Calculated properties

When interstitial H in amorphous Sn-Zn oxide (Sn:Zn = 1:2) (154-atom sample no. 1) is calculated with HISS + transition-state theory with r2SCAN prefactors (remark: a learned potential made the glass; the activation energy is too high, to judge by measurements on In-Ga-Zn oxides), the lg(D / cm² s⁻¹) at 100 °C for q = +1 is -20.2, the lg(D / cm² s⁻¹) at 200 °C for q = +1 is -16.3, the lg(D / cm² s⁻¹) at 300 °C for q = +1 is -13.8 and the lg(D / cm² s⁻¹) at 400 °C for q = +1 is -12.1. We ran r2SCAN on r2SCAN+rVV10 geometries on an unsupported 4-cation-layer (110) slab cleaved from ferroelectric o-ZrO2 (Pca21) (bulk P ∥ c, clean slab) (remark: not checked against measurements; it may have no barrier to the lower form; only metastable) and found that its surface formation energy (mean of both faces) is 1.6 J m⁻², its energy with respect to the bulk monoclinic (P21/c) phase is 965.8 meV per cation and its magnitude of the vacuum-level offset between the two faces is 0.00 eV. We ran r2SCAN molecular dynamics on one impact of a neutral 5 eV Cl atom on uncovered Ru(0001) substrate (normal incidence, aimed 0.1 Å from the topmost Ru atom, impact parameters 0.10 Å to top-layer Ru and 1.48 Å to Ru lying 2.0 Å below the top, slab temperature 0 K, depth measured from the topmost host atom (negative above it)) (remark: one trajectory, not a mean) and found that its nearest-neighbor distance of the projectile at t = 75.5 fs is 3.63 angstrom, its nearest-neighbor distance of the projectile at t = 101.3 fs is 3.92 angstrom, its nearest-neighbor distance of the projectile at t = 181.7 fs is 4.05 angstrom, its nearest-neighbor distance of the projectile at t = 262.1 fs is 3.58 angstrom, its nearest-neighbor distance of the projectile at t = 334.1 fs is 2.17 angstrom and its nearest-neighbor distance of the projectile at t = 392.2 fs is 2.47 angstrom. When a Gd_Ga center in monoclinic ordered Ga0.125Al0.875N (Cm) (ordered alloy) is calculated with DD-RSH-CAM, the highest stable defect charge state is 1 e and the lowest stable defect charge state is 0.00 e.